Simulation summary

crystal; space group; case; functional; result; experiment
Mg2TiO4; P4122; -; r2SCANh; "calculated least direct gap 4.94 eV; density 3.58 g/cm³; energy above competing phases 5 meV/atom"; density = 3.52 g/cm³ (tetragonal)
cubic Ag4CdIn; F-43m; -; r2SCAN meta-GGA; "shear modulus 17 GPa; Young's modulus 47 GPa"; -
CaGeTe2; P4/mmm; -; HSE06 hybrid DFT; energy of formation -0.89 eV per atom; -
tetragonal Ba4LaO5; I4/m; (130) facet; r2SCAN meta-GGA; work function 2.68 eV; -